First-principles data

According to r2SCAN+D3(BJ), ordered AsSbS₁.₅Te₁.₅ (P2/m) has an average of the 6 shortest interatomic distances from the As site of 2.758 Å. According to GGA-PBEsol, Ba₂BiAsO₆ (R3̄) (using the Ba₂BiSbO₆ cell parameters) has an average of the 6 shortest interatomic distances from the As site of 1.914 Å. At the r2SCAN+rVV10 level, CrAs₃Se₆S₂ (C2/m) shows an average of the 6 shortest interatomic distances from the As site of 2.554 Å. At the r²SCAN level, LaTlInAsSe₄ (P2/m) shows an average of the 6 shortest interatomic distances from the As site of 2.782 Å. At the r²SCAN level, Sr2AuAsO6 (C2/m) shows an average of the 6 shortest interatomic distances from the As site of 1.861 Å. According to r2SCAN+D3(BJ), ordered GaAsSe₁.₅Te₁.₅ (P2/m) has an average of the 6 shortest interatomic distances from the As site of 2.753 Å. According to GGA-PBEsol, Na₂YAsO₄ (P2/m) has an average of the 6 shortest interatomic distances from the As site of 2.215 Å.